[DFT (r2SCAN)] AgBiOSe in P4/nmm: vib. free energy (50 K) = 27 meV/atom, vib. free energy (100 K) = 21 meV/atom, vib. free energy (200 K) = -5 meV/atom, vib. free energy (298 K) = -42 meV/atom, vib. free energy (600 K) = -197 meV/atom, vib. free energy (1000 K) = -461 meV/atom
[DFT (r2SCAN)] K2B12H12 in Fm-3: vib. free energy (50 K) = 182 meV/atom, vib. free energy (100 K) = 180 meV/atom, vib. free energy (200 K) = 175 meV/atom, vib. free energy (298 K) = 168 meV/atom, vib. free energy (600 K) = 124 meV/atom, vib. free energy (1000 K) = 27 meV/atom
[DFT (r2SCAN)] γ-eucryptite (LiAlSiO4) in Pc: vib. free energy (50 K) = 94 meV/atom, vib. free energy (100 K) = 93 meV/atom, vib. free energy (200 K) = 88 meV/atom, vib. free energy (298 K) = 77 meV/atom, vib. free energy (600 K) = 13 meV/atom, vib. free energy (1000 K) = -124 meV/atom
[r2SCAN+rVV10] BSF in P21/m: vib. free energy (50 K) = 82 meV/atom, vib. free energy (100 K) = 81 meV/atom, vib. free energy (200 K) = 71 meV/atom, vib. free energy (298 K) = 55 meV/atom, vib. free energy (600 K) = -27 meV/atom, vib. free energy (1000 K) = -188 meV/atom
[DFT (r2SCAN)] fluorcaphite (SrCa4(PO4)3F): vib. free energy (50 K) = 81 meV/atom, vib. free energy (100 K) = 79 meV/atom, vib. free energy (200 K) = 70 meV/atom, vib. free energy (298 K) = 54 meV/atom, vib. free energy (600 K) = -27 meV/atom, vib. free energy (1000 K) = -189 meV/atom
[r2SCAN+rVV10] CaLaAsSe in R3m: vib. free energy (50 K) = 25 meV/atom, vib. free energy (100 K) = 20 meV/atom, vib. free energy (200 K) = -2 meV/atom, vib. free energy (298 K) = -35 meV/atom, vib. free energy (600 K) = -181 meV/atom, vib. free energy (1000 K) = -435 meV/atom
[DFT (r2SCAN)] calcium titanium oxide (Ca2TiO4) in Pnma: vib. free energy (50 K) = 66 meV/atom, vib. free energy (100 K) = 64 meV/atom, vib. free energy (200 K) = 56 meV/atom, vib. free energy (298 K) = 40 meV/atom, vib. free energy (600 K) = -45 meV/atom, vib. free energy (1000 K) = -214 meV/atom
[DFT (r2SCAN)] Sr2TaN3 in C2/c: vib. free energy (50 K) = 56 meV/atom, vib. free energy (100 K) = 53 meV/atom, vib. free energy (200 K) = 39 meV/atom, vib. free energy (298 K) = 16 meV/atom, vib. free energy (600 K) = -91 meV/atom, vib. free energy (1000 K) = -290 meV/atom
[DFT (r2SCAN)] NdNi2Al3 in P6/mmm: vib. free energy (50 K) = 38 meV/atom, vib. free energy (100 K) = 35 meV/atom, vib. free energy (200 K) = 19 meV/atom, vib. free energy (298 K) = -6 meV/atom, vib. free energy (600 K) = -127 meV/atom, vib. free energy (1000 K) = -345 meV/atom
[r2SCAN+rVV10] niobium chloride (NbCl4) in C2/m: vib. free energy (50 K) = 36 meV/atom, vib. free energy (100 K) = 32 meV/atom, vib. free energy (200 K) = 14 meV/atom, vib. free energy (298 K) = -14 meV/atom, vib. free energy (600 K) = -142 meV/atom, vib. free energy (1000 K) = -370 meV/atom
[DFT (r2SCAN)] Ca-Pt-In compound CaPtIn in Pnma: vib. free energy (50 K) = 21 meV/atom, vib. free energy (100 K) = 16 meV/atom, vib. free energy (200 K) = -10 meV/atom, vib. free energy (298 K) = -47 meV/atom, vib. free energy (600 K) = -206 meV/atom, vib. free energy (1000 K) = -476 meV/atom
[DFT (r2SCAN)] CaLaNS in R3m: vib. free energy (50 K) = 40 meV/atom, vib. free energy (100 K) = 37 meV/atom, vib. free energy (200 K) = 22 meV/atom, vib. free energy (298 K) = -2 meV/atom, vib. free energy (600 K) = -119 meV/atom, vib. free energy (1000 K) = -333 meV/atom